Calculated properties

Within r²SCAN, Ba6Sn2Bi (space group P-62m) is found to have a magnetic moment of 0.10 μB/atom.